RPBE on r²SCAN+rVV10 geometries predicts that one Cr adatom on freestanding perfect 1H-WSe2 monolayer with the in-plane lattice expanded by 6% biaxially (remark: not checked against measurements; the top is a crossing of two electronic states; a trap on the path costs more to leave) has an E_b for penetration through the sheet, from the landing site of 0.62 eV.

RPBE on r²SCAN+rVV10 geometries gives single Mg atom on Se-deficient freestanding monolayer 1H-WSe2, two neighbouring Se atoms removed from the top surface (remark: not checked against measurements; assumes that the spin changes freely) a through-sheet diffusion barrier from above, starting at the landing site of 3.60 eV and an E_b(bottom→top) through the sheet, referenced to the landing site of 2.62 eV.

rev-vdW-DF2 on r²SCAN+rVV10 geometries gives a single Br atom on free-standing graphene with a divacancy whose 4 edge carbons are substituted by N (remark: r2SCAN+rVV10 missed the one such barrier measured; the atom probably desorbs more easily than it passes; partly strain, at r2SCAN+rVV10's lattice constant) a ΔE‡ for passage through the sheet (from the landing site) of 3.05 eV.

RPBE on r²SCAN+rVV10 geometries gives one Ca atom on free-standing monolayer 1H-WSe2 with a vacancy of one W and three of its Se neighbours (cut from the upper face) (remark: not checked against measurements; leaving the opening costs more) a through-sheet diffusion barrier from above, starting at the landing site of 0.83 eV, an E_b(bottom→top) through the sheet, referenced to the landing site of 0.44 eV and a penetration barrier through the sheet from the most stable site of 0.94 eV.

r²SCAN+rVV10 predicts that single Sc atom on freestanding GaSe monolayer with one Se vacancy in the top Se layer (remark: not checked against measurements; may not be converged; a trap on the path costs more to leave; from below, a trap on the path costs more to leave; leaving the opening costs more) has a through-sheet diffusion barrier from above, starting at the landing site of 0.94 eV and an E_b(bottom→top) through the sheet, referenced to the landing site of 0.14 eV.

RPBE on rev-vdW-DF2 geometries gives one platinum atom on free-standing monolayer 1H-TaS2 with one tantalum vacancy (remark: not checked against measurements; a trap on the path costs more to leave; leaving the opening costs more) an E_b for penetration through the sheet, from the landing site of 0.10 eV.

r²SCAN+rVV10 gives one Hf atom on a free-standing trigonal-prismatic (1H) MoTe2 monolayer missing one Te atom from its upper face (remark: not checked against measurements; assumes that the spin changes freely; leaving the opening costs more) a through-sheet diffusion barrier from above, starting at the landing site of 2.21 eV and an E_b(bottom→top) through the sheet, referenced to the landing site of 2.19 eV.

HSE06+rVV10 on r²SCAN+rVV10 geometries gives one Cs atom on free-standing monolayer 1T-PtSe2 with two Se vacancies, one in each face and as close as they can be (remark: not checked against measurements) an E_b for penetration through the sheet, from the landing site of 3.37 eV.

rev-vdW-DF2 on r²SCAN+rVV10 geometries predicts that one lead atom on free-standing monolayer 1H-MoTe2 with one molybdenum vacancy (remark: not checked against measurements; a trap on the path costs more to leave; leaving the opening costs more) has an E_b for penetration through the sheet, from the landing site of 1.10 eV.

rev-vdW-DF2 on r²SCAN+rVV10 geometries predicts that one Cs atom on free-standing monolayer 1H-MoS2 with O in place of both S atoms of one column (remark: not checked against measurements) has an E_b for penetration through the sheet, from the landing site of 12.22 eV.

RPBE-D3(0) on r²SCAN+rVV10 geometries predicts that a single S atom on pristine freestanding graphene (remark: r2SCAN+rVV10 missed the one such barrier measured; bonds of the sheet break open; the atom probably desorbs more easily than it passes; partly strain, at r2SCAN+rVV10's lattice constant) has a ΔE‡ for passage through the sheet (from the landing site) of 8.90 eV.

r²SCAN+rVV10 gives one Sr atom on free-standing single-layer 1T-PtSe2 with one Pt atom removed (remark: not checked against measurements; the atom pulls one of the sheet's from its place; a trap on the path costs more to leave; from below, a trap on the path costs more to leave; leaving the opening costs more) a through-sheet diffusion barrier from above, starting at the landing site of 0.99 eV and an E_b(bottom→top) through the sheet, referenced to the landing site of 0.84 eV.

rev-vdW-DF2 on r²SCAN+rVV10 geometries predicts that lone cesium atom on a free-standing one-layer 1T-ZrS2 membrane with one missing S atom in the top face (remark: not checked against measurements) has a through-sheet diffusion barrier from above, starting at the landing site of 4.97 eV and an E_b(bottom→top) through the sheet, referenced to the landing site of 5.03 eV.

rev-vdW-DF2 on r²SCAN+rVV10 geometries gives Sc single atom + 2 V_Se2 (adjacent columns) in free-standing 1H-MoSe2 monolayer (remark: not checked against measurements; a trap on the path costs more to leave; assumes that the spin changes freely; leaving the opening costs more) an E_b for penetration through the sheet, from the landing site of 0.73 eV.

r²SCAN+rVV10 predicts that single cesium atom on free-standing graphene with a divacancy whose 4 rim atoms alternate N, O, N, ... (remark: not checked against measurements) has an E_b for penetration through the sheet, from the landing site of 6.37 eV.

rev-vdW-DF2 on r²SCAN+rVV10 geometries predicts that one In adatom on freestanding perfect 1H-MoS2 monolayer with the in-plane lattice expanded by 2% biaxially (remark: not checked against measurements) has an E_b for penetration through the sheet, from the landing site of 5.67 eV.

HSE06+rVV10 on r²SCAN+rVV10 geometries gives one Ca atom on free-standing monolayer 1H-MoS2 with a 21.8° tilt boundary of pentagons and heptagons, with Mo-Mo bonds (remark: not checked against measurements; the saddle is unconfirmed) an E_b for penetration through the sheet, from the landing site of 5.20 eV.

RPBE on r²SCAN+rVV10 geometries gives one Ti atom on free-standing pristine monolayer 1H-MoSe2 (remark: not checked against measurements; the saddle is unconfirmed; a trap on the path costs more to leave; the highest hop lies on one face, not in the crossing; assumes that the spin changes freely) an E_b for penetration through the sheet, from the landing site of 0.28 eV.

r²SCAN+rVV10 predicts that one V atom on free-standing monolayer h-BN with a 21.8° tilt boundary of pentagons and heptagons, with N-N bonds (remark: not checked against measurements; a trap on the path costs more to leave; from below, a trap on the path costs more to leave) has a through-sheet diffusion barrier from above, starting at the landing site of 0.76 eV and an E_b(bottom→top) through the sheet, referenced to the landing site of 0.77 eV.

RPBE-D3(0) on r²SCAN+rVV10 geometries predicts that one H atom on free-standing single-layer 1H-MoS2 bearing one top-face O-for-S substitution (remark: r2SCAN+rVV10 missed the one such barrier measured; the atom probably desorbs more easily than it passes; partly strain, at r2SCAN+rVV10's lattice constant) has a barrier for passage through the layer for an atom arriving from above, measured from where it lands of 1.38 eV and a translocation barrier from the lower-side landing site of 0.97 eV.

RPBE on r²SCAN+rVV10 geometries gives one V atom on a free-standing trigonal-prismatic (1H) WS2 monolayer with two adjacent S top-bottom pairs missing (remark: not checked against measurements; leaving the opening costs more) an E_b for penetration through the sheet, from the landing site of 2.17 eV.

RPBE-D3(0) on r²SCAN+rVV10 geometries predicts that one Si atom on free-standing graphene with a six-atom hole (one ring) (remark: r2SCAN+rVV10 missed the one such barrier measured; the top is no saddle, but the path's highest minimum; only between two bound sites, not for getting free; leaving the opening costs more; partly strain, at r2SCAN+rVV10's lattice constant) has a ΔE‡ for passage through the sheet (from the landing site) of 0.00 eV.

HSE06+rVV10 on r²SCAN+rVV10 geometries gives Ta adatom on a free-standing 1T-SnS2 monolayer with a nearest-neighbour S divacancy across the layer, one vacancy in the top and one in the bottom face (remark: not checked against measurements; a trap on the path costs more to leave) an E_b for penetration through the sheet, from the landing site of 0.92 eV.

RPBE on r²SCAN+rVV10 geometries gives single Ga atom on freestanding InSe monolayer with one Se vacancy in the top Se layer (remark: not checked against measurements; a trap on the path costs more to leave) a through-sheet diffusion barrier from above, starting at the landing site of 1.55 eV and an E_b(bottom→top) through the sheet, referenced to the landing site of 1.67 eV.